DFT results

| formula | space group | theory | mean imaginary part of the interband dielectric function from 800 to 2500 nm |
|---|---|---|---|
| Sc₆AuP₂Se₃ | C2/m | r²SCAN | 24 |
| TiNb5Pt2 | P-4m2 | r²SCAN | 68 |
| CaZnSn | Pnma | r²SCAN | 15 |
| Zr₃IrGa₅ | P-62m | r²SCAN | 21 |
| BaIrGe₂ | Cmcm | r²SCAN | 24 |
| PdPt₂Zn₄ | I4/mmm | r²SCAN | 46 |
| CrRh₂Ir | P4/mmm | r²SCAN | 77 |
| TiVRu2 | P4/mmm | r²SCAN | 29 |
| YAu₂Sn | P6₃/mmc | r²SCAN | 33 |
| CaPtCuAl₅ | Imm2 | r²SCAN | 30 |
| NdIrIn2 | Cmcm | r²SCAN | 25 |
| Nd2Mn3Cu9P7 | P-6 | r²SCAN | 18 |